Calculations on LaCeIr2Ga6 in Amm2 (+2% biaxial strain in the (001) plane, other dimensions held) with r²SCAN yield a mean density of states in a window of roughly ±0.2 eV centred on EF of 0.964 states/eV per atom, a strain energy of 9.243 meV/atom and an avg. in-plane stress (+ = tension) of 3.524 GPa.

Calculations on BaMgAlSn2 in I-4m2 with PBEsol+SOC yield a mean density of states in a window of roughly ±0.2 eV centred on EF of 0.392 states/eV per atom.

With TPSS, we obtain for TiTaMnNi in F-43m a mean density of states in a window of roughly ±0.2 eV centred on EF of 1.126 states/eV per atom and a mean Fermi velocity ⟨vF⟩ of 2.842 10⁵ m/s.

With SCAN, we obtain for LaYSbC2 in I4mm (on the lattice of LaYSbO2) a mean density of states in a window of roughly ±0.2 eV centred on EF of 0.894 states/eV per atom.

With revTPSS, we obtain for VCo in P21/m a mean density of states in a window of roughly ±0.2 eV centred on EF of 0.939 states/eV per atom and a mean Fermi velocity ⟨vF⟩ of 2.903 10⁵ m/s.

With HSE, we obtain for CuGa7 in Fm-3m (with the lattice vectors of AgGa7) a mean density of states in a window of roughly ±0.2 eV centred on EF of 0.278 states/eV per atom.

With r²SCAN, we obtain for HfTiMoCu in P4mm a mean density of states in a window of roughly ±0.2 eV centred on EF of 0.871 states/eV per atom and a mean Fermi velocity ⟨vF⟩ of 3.676 10⁵ m/s.

With GGA-PBEsol, we obtain for L12 TaIr3 in Pm-3m (at 2 GPa) a mean density of states in a window of roughly ±0.2 eV centred on EF of 0.361 states/eV per atom and a mean Fermi velocity ⟨vF⟩ of 6.148 10⁵ m/s.